Hf₂Se₃S₃ in Pm, free-standing 2D crystal, 3 ML | PBE+D3(BJ) | mean NN distance: 2.450 Å | geometric thickness (center to center of the outermost atoms): 24.21 Å | average spacing between neighboring layers: 9.035 Å
BaSr(010) surface in Cmmm, film 16.8 angstroms in thickness | PBEsol | mean NN distance: 4.092 Å | geometric slab thickness excluding atomic radii: 13.51 Å | minimum distance between any two atoms: 4.029 Å
SnSSe in P2₁/m, free-standing 2D crystal, number of layers: 1 | PBE+D3(BJ) | mean NN distance: 2.629 Å | geometric thickness (center to center of the outermost atoms): 3.248 Å | length of lattice vector a: 3.748 Å | unit-cell parameter b: 6.474 Å
RuAl₂, film with its surfaces parallel to the (10-10) planes, around 15 Å thick, {211} surface in the parent cubic setting, substitutional Mg on the outermost Al sites | PBEsol | mean NN distance: 2.524 Å | geometric thickness (center to center of the outermost atoms): 14.47 Å | distance from a substituent to the closest unsubstituted atom of the slab: 2.639 Å
B2 NiAl in Pm-3m, (110) surface, 6.1 Å film | PBE | mean NN distance: 2.464 Å | geometric slab thickness excluding atomic radii: 4.274 Å | minimum distance between any two atoms: 2.417 Å
beta-Si3N4 in P63/m, (0001) surface, 5.9 Å film | PBE | mean NN distance: 1.669 Å | geometric slab thickness excluding atomic radii: 4.851 Å | minimum distance between any two atoms: 1.616 Å
PtNiCu₂(010) surface in Cm, film 6.6 angstroms in thickness | PBEsol | mean NN distance: 2.463 Å | geometric slab thickness excluding atomic radii: 5.162 Å | minimum distance between any two atoms: 2.410 Å
FeCoNi(11-20) surface in P3m1, film 6.3 angstroms in thickness | PBE | mean NN distance: 2.400 Å | geometric slab thickness excluding atomic radii: 5.000 Å | minimum distance between any two atoms: 2.336 Å
Mg₅ZnO₆, film with its surfaces parallel to the (100) planes, t ≈ 13 Å, outermost Mg atoms replaced with Cd | PBEsol | mean NN distance: 2.102 Å | geometric thickness (center to center of the outermost atoms): 12.76 Å | distance from a substituent to the closest unsubstituted atom of the slab: 2.173 Å
ScTiN₂(010) surface in Pmmn, film 6.6 angstroms in thickness | PBE | mean NN distance: 2.120 Å | geometric slab thickness excluding atomic radii: 4.458 Å | minimum distance between any two atoms: 2.003 Å
ScGaAlN3 in I4mm, (110) surface, 4.3 Å film | PBEsol | mean NN distance: 2.031 Å | geometric slab thickness excluding atomic radii: 2.268 Å | minimum distance between any two atoms: 1.983 Å
Ta2NbCN2 in Amm2, (010) surface, 18.5 Å film | PBE | mean NN distance: 2.080 Å | geometric slab thickness excluding atomic radii: 17.54 Å | minimum distance between any two atoms: 1.968 Å
SrAu₂As₂(100) surface in P4/nmm, film 9.0 angstroms in thickness | PBEsol | mean NN distance: 2.724 Å | geometric slab thickness excluding atomic radii: 7.349 Å | minimum distance between any two atoms: 2.576 Å
B11 TiAg(110) surface, film 4.1 angstroms in thickness | PBEsol | mean NN distance: 2.725 Å | geometric slab thickness excluding atomic radii: 1.995 Å | minimum distance between any two atoms: 2.661 Å
wurtzite AlSb in P63mc, (11-20) surface, 6.5 Å film | r²SCAN | mean NN distance: 2.653 Å | geometric slab thickness excluding atomic radii: 4.820 Å | minimum distance between any two atoms: 2.631 Å
CoAuIn₂Al₂(11-20) surface in R-3m, film 6.3 angstroms in thickness | PBE | mean NN distance: 2.513 Å | geometric slab thickness excluding atomic radii: 4.859 Å | minimum distance between any two atoms: 2.347 Å
half-Heusler MnCoSb in F-43m, (110) surface, 4.1 Å film | PBE | mean NN distance: 2.350 Å | geometric slab thickness excluding atomic radii: 2.624 Å | minimum distance between any two atoms: 2.260 Å
AgInTe₂(110) surface in I-42d, film 6.7 angstroms in thickness | LDA | mean NN distance: 2.704 Å | geometric slab thickness excluding atomic radii: 5.184 Å | minimum distance between any two atoms: 2.670 Å
InGa₂Al₂As₅(11-20) surface in R3m, film 8.1 angstroms in thickness | PBEsol | mean NN distance: 2.458 Å | geometric slab thickness excluding atomic radii: 7.155 Å | minimum distance between any two atoms: 2.426 Å
CoAlO3 in R-3, (11-20) surface, 9.6 Å film | PBEsol | mean NN distance: 1.844 Å | geometric slab thickness excluding atomic radii: 9.049 Å | minimum distance between any two atoms: 1.781 Å
HfVO₄(110) surface in I4₁md, film 9.5 angstroms in thickness | PBE | mean NN distance: 1.887 Å | geometric slab thickness excluding atomic radii: 9.042 Å | minimum distance between any two atoms: 1.730 Å
HfWO₄(010) surface in Pmn2₁, film 9.8 angstroms in thickness | PBE | mean NN distance: 1.974 Å | geometric slab thickness excluding atomic radii: 9.488 Å | minimum distance between any two atoms: 1.951 Å
FePtNi₂(110) surface in Pmmm, film 8.3 angstroms in thickness | LDA | mean NN distance: 2.449 Å | geometric slab thickness excluding atomic radii: 6.316 Å | minimum distance between any two atoms: 2.404 Å
MoCoSi(100) surface in Pnma, film 6.0 angstroms in thickness | PBE | mean NN distance: 2.352 Å | geometric slab thickness excluding atomic radii: 5.881 Å | minimum distance between any two atoms: 2.262 Å
Pb₃CSe in P3m1, free-standing 2D crystal, number of layers: 1 | rev-vdW-DF2 | mean NN distance: 2.660 Å | geometric thickness (center to center of the outermost atoms): 7.103 Å | length of lattice vector a: 3.784 Å
TiSnSe₄ in C2/m, free-standing 2D crystal, 2 ML | PBE+D3(BJ) | mean NN distance: 2.591 Å | geometric thickness (center to center of the outermost atoms): 9.200 Å | average spacing between neighboring layers: 5.993 Å
NaBiO₂(001) surface in C2/c, film 4.8 angstroms in thickness | PBE | mean NN distance: 2.148 Å | geometric slab thickness excluding atomic radii: 2.564 Å | minimum distance between any two atoms: 2.044 Å
RbCuBr₃(010) surface in Pbcn, film 6.1 angstroms in thickness | PBEsol (remark: not the ground state) | mean NN distance: 2.631 Å | geometric slab thickness excluding atomic radii: 3.659 Å | minimum distance between any two atoms: 2.442 Å
MnSi₂(101) surface in I4/mcm, film 9.0 angstroms in thickness | PBE (remark: doubtful) | mean NN distance: 2.348 Å | geometric slab thickness excluding atomic radii: 7.642 Å | minimum distance between any two atoms: 2.232 Å
Li3PS4 in I-42m, (100) surface, 13.9 Å film | PBEsol | mean NN distance: 2.165 Å | geometric slab thickness excluding atomic radii: 13.43 Å | minimum distance between any two atoms: 2.017 Å
RhCo in R-3m, (11-20) surface, 4.0 Å film | PBE | mean NN distance: 2.434 Å | geometric slab thickness excluding atomic radii: 2.532 Å | minimum distance between any two atoms: 2.240 Å
Al₄P₂AsSb(010) surface in Cm, film 4.1 angstroms in thickness | PBE | mean NN distance: 2.371 Å | geometric slab thickness excluding atomic radii: 3.203 Å | minimum distance between any two atoms: 2.309 Å